Computed values

PuGa2 (P6/mmm, hexagonal) was studied in DFT (r2SCAN), where its n(Pu 6d) per atom summed over filled states equals 2.2, its E_F-referenced center of mass of the occupied Pu 6d partial DOS equals -2.52 eV, its n(Pu 5f) per atom summed over filled states equals 5.3, its E_F-referenced center of mass of the occupied Pu 5f partial DOS equals -1.13 eV, its n(Ga 4s) per atom summed over filled states equals 0.9 and its E_F-referenced center of mass of the occupied Ga 4s partial DOS equals -6.88 eV.